DFT results

amorphous GeSe2, reaction Ge-Se + HBr → Ge-Br + H-Se of one molecule with one Ge-Se bond, at one 2.44 Å bond picked for a low product, with the attacked Ge bonded to 2 Se, and the leaving Se to 2 Ge at an angle of 94° to the bond, at the transition state
functional: r2SCAN+rVV10
remark: a learned potential made the glass; leaves out any barrier to the bond's final parting
Bader charge of the attacked Ge: 0.75 e
Bader charge of the leaving Se: -0.45 e
Bader charge of the molecule's Br: -0.40 e
Bader charge of the transferred H: 0.21 e

a-GeSe, reaction Ge-Se + H2 → Ge-H + H-Se of one molecule with one Ge-Se bond, at one 2.53 Å bond picked for a low transition state, with the attacked Ge bonded to 2 Se and 1 Ge, and the leaving Se to 2 Ge at an angle of 99° to the bond, in the product
functional: r2SCAN+rVV10
remark: a learned potential made the glass
Bader charge of the attacked Ge: 0.56 e
Bader charge of the leaving Se: -0.25 e
Bader charge of the molecule's attacking H: -0.37 e
Bader charge of the transferred H: -0.02 e